## monoclinic (P21/c) HfO2 with Al on 6.25% of the cation sites, compensating vacancies on 1.56% of the O sites and uncompensated vacancies on 1.56% of the O sites, stress-free, one quasi-random Hf30Al2O62 cell
r2SCAN+rVV10 results
mean Born effective charge of Al: 3.37 e
mean Born effective charge of Hf: 5.03 e
mean Born effective charge of O: -2.54 e

## AlN (wurtzite), Ca content 8.33% and Hf content 8.33% of cation sites, (0001) film, -3% biaxial strain, one Al₄₀Ca₄Hf₄N₄₈ SQS
r2SCAN+rVV10 results
mean Born effective charge of Al (perpendicular to c): 2.56 e
mean Born effective charge of Al (along c): 2.69 e
mean Born effective charge of Ca (perpendicular to c): 2.22 e
mean Born effective charge of Ca (along c): 2.33 e
mean Born effective charge of Hf (perpendicular to c): 3.63 e
mean Born effective charge of Hf (along c): 3.95 e

## AlN (wurtzite), Zn content 16.7% and Ti content 16.7% of cation sites, (0001) film, +3% biaxial strain, one Al₃₂Zn₈Ti₈N₄₈ SQS
r2SCAN+rVV10 results
mean Born effective charge of Al (perpendicular to c): 2.68 e
mean Born effective charge of Al (along c): 2.87 e
mean Born effective charge of Zn (perpendicular to c): 1.91 e
mean Born effective charge of Zn (along c): 2.06 e
mean Born effective charge of Ti (perpendicular to c): 3.49 e
mean Born effective charge of Ti (along c): 4.01 e

## monoclinic (P21/c) ZrO2 with Al on 12.5% of the cation sites and Ta on 12.5% of the cation sites, stress-free, one quasi-random Zr24Al4Ta4O64 cell
r2SCAN+rVV10 results
mean Born effective charge of Al: 3.45 e
mean Born effective charge of Zr: 5.27 e
mean Born effective charge of Ta: 6.21 e
mean Born effective charge of O: -2.58 e